Calculated properties

compound; space group; functional; permittivity at 633 nm (ε1); permittivity at 633 nm (ε2)
BaNi2In; Pmma; r²SCAN; -1.9; 14
Y4Te3Se; R-3m; r2SCAN+rVV10; -3.0; 3.4
tin; P63/mmc; r²SCAN; -45; 27
YIn2Sn2; Cmcm; r²SCAN; -19; 25
Sc2AlB6; P6/mmm; r²SCAN; 2.7; 6.5
LaRh2AsP; P4/nmm; r²SCAN; -0.79; 17
Ta4NiAs; I422; r²SCAN; 4.2; 20
Er4Ir7Ge6; Im-3m; r²SCAN; 21; 15
Sc2Ru; I4/mmm; r²SCAN; 0.94; 14
SrMg2Ga4Al; R-3m; r²SCAN; -16; 28
YScSe2; R3m; r²SCAN; -5.3; 6.5
MgAu3; Cmcm; r²SCAN; -20; 8.5
La2Rh5Zn2Sn; P4/mbm; r²SCAN; 2.8; 19
CaYPt2P2; P-3m1; r²SCAN; -3.7; 8.9
CuAmOS; P4/nmm; r²SCAN; 7.0; 1.2
SnBi2; C2/m; r2SCAN+rVV10; -36; 6.1
Zr2IrGa2; P4/mbm; r²SCAN; 7.3; 19
ZnGa12Al7; R-3; r²SCAN; -53; 24
CaYPd6; P-6m2; r²SCAN; 4.3; 13
YNi2Sn2; C2/m; r²SCAN; 3.1; 12
Mg2CuIn; I4/mmm; r²SCAN; -22; 20
MnCo5Ga2; I4/mmm; r²SCAN; -2.9; 20
Zr3Rh2Au3; P-62m; r²SCAN; -2.9; 17
SrAgGa4; Cmcm; r²SCAN; -19; 26
Mo2As3; C2/m; r²SCAN; 11; 16
Ca12Cu6Ga; Im-3; r²SCAN; -7.2; 12
CaAu2Si; Cmcm; r²SCAN; 3.0; 13
La2TiPt3Ga4; P-4m2; r²SCAN; -7.9; 18
PdSn6Bi2; P-62m; r2SCAN+rVV10; -27; 35
Ru5Ga6; Immm; r²SCAN; -5.2; 19
ErGa; Cmcm; r²SCAN; 2.4; 15
TlFeOsO6; P312; r2SCAN+U; 5.9; 6.4